First-principles data

When an ordered monolayer of the carboxylic acid C13H23F3O2 (R-COOH → RCOO* + H*, R = 12,12,12-trifluorododecyl, H* on a surface anion) on bare anatase TiO2(101) is calculated with rev-vdW-DF2 (remark: not checked against measurements; a small difference, which magnifies errors; at one density or more, protons moved, so the layer isn't quite the equation's product), the differential reaction energy per molecule from 3.45 to 3.88 molecules/nm² (negative = favorable) is -2.0 eV.
We ran BEEF-vdW on rev-vdW-DF2 geometries on an ordered monolayer of the carboxylic acid C9H18O2 (R-COOH → RCOO* + ½ H2, R = octyl) on bare Ir(111) (remark: not checked against measurements; a thicker slab probably binds a little more strongly; a small difference, which magnifies errors) and found that its differential reaction energy per molecule from 3.93 to 4.49 molecules/nm² (negative = favorable) is -0.8 eV and its differential reaction energy per molecule from 4.49 to 5.24 molecules/nm² (negative = favorable) is -0.1 eV.
When an ordered monolayer of the amine C10H6F17N (R-NH2 → RNH2*, R = 1H,1H,2H,2H-perfluorodecyl) on bare tetragonal SrTiO3(001), SrO-ended is calculated with rev-vdW-DF2 (remark: not checked against measurements; a small difference, which magnifies errors), the differential reaction energy per molecule from 1.65 to 2.20 molecules/nm² (negative = favorable) is -1.2 eV and the differential reaction energy per molecule from 2.20 to 3.30 molecules/nm² (negative = favorable) is -1.0 eV.
When an ordered monolayer of the thiol C7H8S (R-SH → RS* + ½ H2, R = benzyl) on bare Ta(110) surface is calculated with r2SCAN+rVV10 on rev-vdW-DF2 geometries (remark: not checked against measurements; a small difference, which magnifies errors; at one density or more, a packing with broken molecules is lower, so the layer may not last), the differential reaction energy per molecule from 4.35 to 5.21 molecules/nm² (negative = favorable) is -2.0 eV.
When an ordered monolayer of the alcohol C4H10O (R-OH → RO* + H*, R = butyl, H* on a surface anion) on bare GeO₂(110) in the rutile structure is calculated with rev-vdW-DF2 (remark: not checked against measurements; sensitive to the slab's thickness; a small difference, which magnifies errors; at one density or more, protons moved, so the layer isn't quite the equation's product), the differential reaction energy per molecule from 2.80 to 3.74 molecules/nm² (negative = favorable) is -1.5 eV and the differential reaction energy per molecule from 3.74 to 4.20 molecules/nm² (negative = favorable) is -0.6 eV.
When an ordered monolayer of the carboxylic acid C7H6O2 (R-COOH → RCOO* + ½ H2, R = phenyl) on bare Pd(111) surface is calculated with rev-vdW-DF2 (remark: not checked against measurements; r2SCAN+rVV10's magnetism here may be an artefact; a small difference, which magnifies errors; at one density or more, without spin, though the layer may be magnetic), the differential reaction energy per molecule from 4.36 to 5.09 molecules/nm² (negative = favorable) is -0.9 eV.